LDA gives the (11-20) surface of Mg2Ni3In (P63/mmc) (7.6 Å film) (remark: doubtful: it includes the strain energy of another functional's geometry) a specific surface energy of 1.61 J m-2.

r2SCAN+rVV10 gives the (010) surface of NiZr₂S₄ (Cm) (5.5 Å film) a specific surface energy of 1.24 J m-2.

r2SCAN predicts that the (110) surface of Nb2CrMn (Fm-3m) (8.6 Å film) has a specific surface energy of 2.22 J m-2.

PBEsol gives the (110) surface of AlRu₃Nb₂ (P4/mmm) (8.8 Å film) a specific surface energy of 2.30 J m-2.

HSE06 predicts that the (010) surface of VNb2TaO8 (Imm2) (6.8 Å film) (remark: not the ground state; doubtful: it includes the strain energy of another functional's geometry) has a specific surface energy of 0.50 J m-2.

r2SCAN gives the (101̄0) surface of Ga₃RhSc₃Si₂ (P6̄2m) (11.3 Å film) a specific surface energy of 1.39 J m-2.

PBEsol predicts that the (112̄0) surface of PbMgSe₂ (R3m) (6.0 Å film) has a specific surface energy of 0.46 J m-2.

LAK predicts that the (001) surface of SnBaF₆ (Fm3̄m) (13.6 Å film) (remark: doubtful: it includes the strain energy of another functional's geometry) has a specific surface energy of 0.28 J m-2.